DFT results

With transition-state theory on ωB97M-V//r²SCAN+rVV10, we obtain for the reaction O-H* + HfCpCl3 → O-HfCl3* + CpH (HfCpCl3 = trichloro(cyclopentadienyl)hafnium) at a full inhibitor layer of butanethiol (bound by BuSH + OH* → C4H9S* + H2O; 3.3 per nm²) on amorphous HfO2 with 6.7 OH per nm² (1.19 nm² cell, gas at 10 Pa) (remark: not checked against measurements; an unconfirmed saddle; one patch of a glass that a learned potential made; with estimated vibrations) a log10 of the rate constant of the reaction from the adsorbed state in s⁻¹ (250 °C) of -11.5.